r2SCAN run on L12 FePd₃ (Pm3̄m, No. 221) finished: length of lattice vector a = 3.861 Å [expt.: a = 3.854 Å (AuCu3 type, 298 K, ordered, long-time annealed, before hydrogen uptake, X-ray powder diffraction)]
r2SCAN run on NbVB (I4/mmm) finished: length of lattice vector a = 3.319 Å, lattice constant c = 13.12 Å
r2SCAN run on Co₂WSi₂ (I4/mmm, No. 139), Mo atom occupying a W lattice site, 1 out of 5 finished: length of lattice vector a = 3.514 Å, lattice constant c = 9.827 Å, average distance from the dopant site to its 16 nearest neighbors = 2.883 Å, lattice volume change on a per-atom basis = 0.164 %
PBEsol run on BaAu₃Si (P2₁/m, No. 11), As atom occupying a Si lattice site, 1 out of 6 finished: length of lattice vector a = 4.574 Å, b-axis length = 9.091 Å, lattice constant c = 5.300 Å, average distance from the dopant site to its 6 nearest neighbors = 2.689 Å, lattice volume change on a per-atom basis = 0.388 %
r2SCAN+D3(BJ) run on Mo₃S₂Se₄ (Cm, No. 8) finished: length of lattice vector a = 12.88 Å, b-axis length = 3.260 Å, lattice constant c = 9.873 Å, density = 6.304 g/cc, avg. NN distance rNN = 2.456 Å, conventional unit cell angle β = 122.0 deg
r2SCAN run on Ta4SnC2As (P-6m2) finished: length of lattice vector a = 3.299 Å, lattice constant c = 12.71 Å
PBEsol run on Sb2S3, sheet finished: length of lattice vector a = 3.811 Å, b-axis length = 11.62 Å, thickness excluding van der Waals radii = 2.988 Å
r2SCAN run on TaMn₂Ga (P4/mmm, No. 123) (remark: doubtful: the run may have ended in a false, metastable or unconverged electronic or spin state) finished: length of lattice vector a = 4.053 Å, lattice constant c = 3.341 Å